DFT results

Compound & Space group & Case & Functional & Density of states within about 0.4 eV of the Fermi level [states/eV per atom] \\
\hline
RuPdGa$_{2}$ & Fm-3m, cubic & neutral Pd$_{\mathrm{Ga}}$, 32-atom cell & PBEsol & 0.390 \\